Calculated properties

PET-OMAD-S (machine-learned potential) run on tetragonal SrPbTi₂O₆ (P4/mmm), (001) biaxial strain, ε = +2.4% finished: energy relative to the unstrained cell = 13.77 meV/atom, mean in-plane stress, positive in tension = 7.411 GPa
SevenNet-l3i5+D3(BJ) (machine-learned potential) run on hexagonal InGaS₂ (P6̄m2), uniaxially strained by +3% along [0001], zero transverse strain finished: energy relative to the unstrained cell = 2.702 meV/atom, uniaxial stress, positive in tension = 1.024 GPa